[hybrid DFT (HSE06)] orthorhombic LiRbCl2(100) surface (#63), thickness t = 6.1 Å: calculated minimum direct band gap = 5.600 eV